| Crystal | Case | Method | Remark | E_ads − E_ads(clean surface), positive if weaker [eV] |
|---|---|---|---|---|
| NH3 adsorbed on Ir(111) precovered with 1.9 acac per nm² | 1.61 nm² cell, acac: acetylacetonate | r2SCAN+rVV10//rev-vdW-DF2 | the same calculation in rev-vdW-DF2 missed its lab check on clean surfaces; the clean surface's cell may differ in width | -0.13 |
| SiH₂Cl₂ adsorbed on a NiSi(111) surface terminated by nickel and silicon and already carrying 1.9 cyclopentadienyl ligands per square nanometer | 1.54 nm² cell | RPBE//rev-vdW-DF2 | the same calculation in rev-vdW-DF2 missed its lab check on clean surfaces; an adsorbed state may be short-lived; the clean surface's cell may differ in width | 0.00 |
| Rh(CH₂CHCH₂)₃ adsorbed on Rh(111) with a precoverage of 3.8 NH nm⁻² | 1.57 nm² cell | rev-vdW-DF2 | this method missed its lab check on clean surfaces; it may split as it lands; it binds differently on the clean surface | 0.29 |
| SiH2I2 adsorbed on Si-terminated CoSi2(111) precovered with 4.0 (Cp) per nm² | 1.49 nm² cell | r2SCAN+rVV10//rev-vdW-DF2 | the same calculation in rev-vdW-DF2 missed its lab check on clean surfaces; the clean surface's cell may differ in width | -0.05 |
| atomic H coadsorbed with 9.1 preadsorbed O atoms per nm² on Mo(110) | 1.75 nm² cell | r2SCAN+rVV10//rev-vdW-DF2 | the same calculation in rev-vdW-DF2 missed its lab check on clean surfaces; the clean surface's cell may differ in width | 0.16 |
| RuCp2 adsorbed on Ru(0001) precovered with 10.1 O per nm² | 1.59 nm² cell | RPBE//rev-vdW-DF2 | the same calculation in rev-vdW-DF2 missed its lab check on clean surfaces; includes a transfer of charge that depends on the cell, and is probably overstated; it binds differently on the clean surface | -0.57 |
| CH3 adsorbed on Al-terminated θ-CuAl2(001) precovered with 2.2 acac per nm² | 1.83 nm² cell, acac: acetylacetonate | optB88-vdW//rev-vdW-DF2 | the same calculation in rev-vdW-DF2 missed its lab check on clean surfaces; the surface itself rearranges; the layer rearranges into a higher form than its reference, and a lower one may exist; the layer has a lower arrangement that the search missed; the clean surface's cell may differ in width | 0.00 |
| Co(tmeda)Cl2 adsorbed on Co/Si-terminated CoSi(100) precovered with 14.1 Si per nm² | 1.56 nm² cell, tmeda: tetramethylethylenediamine | RPBE//rev-vdW-DF2 | the same calculation in rev-vdW-DF2 missed its lab check on clean surfaces; the surface itself rearranges; an adsorbed state may be short-lived; it binds differently on the clean surface | 1.10 |
| H₂ on the Al/Ni-terminated (110) surface of NiAl at an initial Cl coverage of 7.5 atoms nm⁻² | 0.94 nm² cell | rev-vdW-DF2 | this method missed its lab check on clean surfaces; it binds differently on the clean surface | -0.16 |
| Mo((CH3)3CN)2(N(CH3)2)2 adsorbed on Si-terminated tetragonal MoSi2(112) precovered with 15.7 Si per nm² | 1.65 nm² cell | optB88-vdW//rev-vdW-DF2 | the same calculation in rev-vdW-DF2 missed its lab check on clean surfaces; the surface itself rearranges; the layer rearranges into a lower form than its reference; the search may have missed a lower arrangement of the layer; the layer is metastable; it binds differently on the clean surface | -0.13 |